| formula | space group | functional | remark | highest Γ-point phonon frequency [cm-1] |
|---|---|---|---|---|
| F6MoZn | R-3 | GGA-PBEsol | without LO-TO splitting | 634 |